## hexagonal Li₂Rh in P6₃/mmc, no. 194
r2SCAN results
crystallographic density D_x: 4.45 g/cm3
energy above the convex hull of competing phases: 47 meV atom⁻¹
E_coh: 2.97 eV per atom
D(E_F): 0.57 per eV per atom

## InTe in Fm-3m
r2SCAN+rVV10 results
reflectance difference between polarizations at 633 nm: 0 points

## trigonal Nb₉Ge₂Sb (20-21) surface in P-3c1, no. 165
r2SCAN results
surface formation energy: 2.1 J m-2

## chalcopyrite ZnGeAs₂
r2SCAN results
theoretical band gap: 0.6 eV
measured: band gap = 1.15 eV (chalcopyrite, at Γ)

## trigonal Cs₂Se₆O₁₂(SeO₄) in P3, no. 143
r2SCAN results
cell volume per atom: 22 Å3/atom

## hexagonal YCu₂Zn (10-12) surface in P6₃/mmc, no. 194
r2SCAN results
work function Φ: 3.6 eV

## monoclinic CdTe₂ in Cc, no. 9
r2SCAN+rVV10 results
magnetic moment per atom: 0.0 μB/atom

## tetragonal Ti₄NbN₅ in I4/m, no. 87, spin-orbit: if heavy
r2SCAN results
logarithmically averaged phonon energy ħω_log: 28.1 meV
r2SCAN London penetration depth λ_L in the clean limit, including any SOC correction: 41 nm
intrinsic coherence length ξ_0 (r²SCAN, SOC-corrected where applicable): 35 nm
relative spread of the superconducting gap over the Fermi surface (r2SCAN, with any SOC correction): 75 %
product λ⟨ω²⟩ of EPC constant and mean square phonon frequency in r2SCAN, with any SOC correction: 1100 meV²

## RbSi3As3 in Pmn21, bands: hse06, direction: fastest, kelvin: 300, field: 100, length: 50
ensemble Monte Carlo (on r2SCAN's valleys corrected by HSE06) results
remark: with couplings borrowed from higher states
peak drift velocity v_p of electrons: 1.16 10⁷ cm/s
field required for 90% of maximum electron velocity: 55 kV/cm
drift velocity of electrons in an electric field of 100 kV/cm: 1.16 10⁷ cm/s
average energy per electron in an electric field of 100 kV/cm: 0.150 eV
average electron transit velocity for the first 50 nm traveled in a 100 kV/cm field: 1.29 10⁷ cm/s
MC-simulated electron mobility μ_n along the applied field: 340 cm²/(V s)

## orthorhombic AgNbSe₃ in Pnma, no. 62
r2SCAN+rVV10 results
crystallographic density D_x: 5.81 g/cm3
energy above the convex hull of competing phases: 90 meV atom⁻¹
E_coh: 4.18 eV per atom

## orthorhombic MgAl₃Si₆ in Pmma, no. 51
r2SCAN results
crystallographic density D_x: 2.39 g/cm3
energy above the convex hull of competing phases: 114 meV atom⁻¹
E_coh: 3.97 eV per atom
D(E_F): 0.19 per eV per atom

## triclinic LiCa₃Ni₈O₁₆ (001) surface in P1, no. 1
r2SCAN results
surface formation energy: 1.2 J m-2

## tetragonal Pt₂OS (201) surface in P-4m2, no. 115
r2SCAN results
remark: may be polar
surface formation energy: 1.3 J m-2

## monoclinic ordered Cs₀.₅Rb₀.₅Al₃GeSb₂ in Pm, no. 6, temperature: 300
HSE06 results
relative weight of the four-phonon channel in the scattering of phonons that carry heat, from HSE06-based Boltzmann transport at 300 K: 26.8 %
phonon MFP at 50% of cumulative κ_L at 300 K from the HSE06 Boltzmann transport equation: 4.3 nm

## Na8InGa17(N3)8N18 in Pm
HSE06 results
theoretical band gap: 2.8 eV

## CaGeO3 in R-3, (2-1-13) surface
r2SCAN results
valence band maximum below the vacuum level: 6.0 eV

## Ba2MgF6 in P-3m1
r2SCAN0 results
remark: without LO-TO splitting
highest-frequency Γ mode without LO–TO splitting: 464 1/cm

## orthorhombic RuS₂ in Pbca, no. 61
r2SCAN results
crystallographic density D_x: 6.04 g/cm3
energy above the convex hull of competing phases: 24 meV atom⁻¹
E_coh: 4.75 eV per atom
measured: RuS2 (Pa-3): cohesive energy = 4.87 eV per atom (heats of formation); RuS2 (phase not stated): density = 6.14 g/cm³ (powder, black precipitate from aqueous solution)

## orthorhombic Cd₃In in Cmcm, no. 63
r2SCAN+rVV10 results
charge-current spin polarization P_j (majority spin positive): 0.00 %
root mean square Fermi velocity: 13.10 10⁵ m/s
min. plasma freq. over all directions: 5.77 eV
ρλ product: 12.2 10⁻¹⁶ Ω m²
resistivity × electron MFP, best axis: 10.3 10⁻¹⁶ Ω m²
product of bulk resistivity and mean free path along the least favourable axis: 18.3 10⁻¹⁶ Ω m²

## monoclinic LaTi(BO₃)₂ in P2₁/m, no. 11
r2SCAN+U results
formation energy per atom: -3.2 eV per atom

## Ag2ZnSnS4 in I-42m, bands: hse06, direction: fastest, kelvin: 300, field: 100, length: 50
ensemble Monte Carlo (on r2SCAN's valleys corrected by HSE06) results
average electron transit velocity for the first 50 nm traveled in a 100 kV/cm field: 2.55 10⁷ cm/s
MC-simulated electron mobility μ_n along the applied field: 760 cm²/(V s)

## orthorhombic ordered Mg₀.₇₅Cd₀.₂₅Po in Pmn2₁, no. 31
r2SCAN+rVV10 results
lattice contribution to the thermal conductivity at 300 K, maximized over direction (Boltzmann equation, r2SCAN functional): 2.38 W/(m·K)

## PbTe2 in Pa-3
r2SCAN results
energy above the convex hull of competing phases: 48 meV atom⁻¹

## monoclinic Sb₃AsO₆ in Pc, no. 7
r2SCAN+rVV10 results
cell volume per atom: 17 Å3/atom

## MgZnAsI in P-3m1, temperature: 900, bands: hse06, carriers: holes, doping: 19
AMSET without the carriers' screening of phonons (r2SCAN's bands fitted to HSE06's, with spin-orbit coupling) results
AMSET-calculated hole mobility μ_h at 900 K: 8 cm²/(V s)
hole mobility μ_h at 900 K along the second-highest-mobility axis (AMSET): 12 cm²/(V s)
POP share of the total hole scattering rate at 900 K (pure crystal): 94 %
polar optical phonon scattering rate of holes in the pure crystal at 900 K: 293.7 per ps
μ_p from AMSET at 900 K and 10¹⁹ holes/cm³: 7 cm²/(V s)
σ (p = 10¹⁹ cm⁻³, 900 K, AMSET): 11 S/cm

## rhombohedral MgPt₂Al₄ in R-3m, no. 166
PBEsol results
K_0: 130 GPa

## orthorhombic Mn₂Fe₃Al₃ in Cmmm, no. 65
r2SCAN results
theoretical band gap: 0.0 eV

## orthorhombic BeIn₂SnAs₂P₂ (311) surface in Fmm2, no. 42
r2SCAN results
surface formation energy: 0.8 J m-2

## rhombohedral RhH₃ in R-3c, no. 167
r2SCAN results
magnetic moment per atom: 0.0 μB/atom

## tetragonal SiS₂ in P4₂/nmc, no. 137
r2SCAN+rVV10 results
crystallographic density D_x: 2.45 g/cm3
energy above the convex hull of competing phases: 56 meV atom⁻¹
E_coh: 4.35 eV per atom
measured: SiS2 (Ibam): density = 2020 kg/m³ (298 K), cohesive energy = 4.21 eV per atom (heats of formation)

## monoclinic ordered Mg₀.₅Zn₀.₅Sb₂ in Pc, no. 7, temperature: 900, bands: hse06, carriers: holes, doping: 19
AMSET without the carriers' screening of phonons (r2SCAN's bands fitted to HSE06's, with spin-orbit coupling) results
polar optical phonon scattering rate of holes in the pure crystal at 900 K: 57.7 per ps
Seebeck coefficient calculated with AMSET at 900 K and a hole concentration of 10¹⁹ cm⁻³: 476 uV/K

## Al2WO6 in P42/mnm
r2SCAN results
rigidity modulus: 144 GPa
Young's modulus: 361 GPa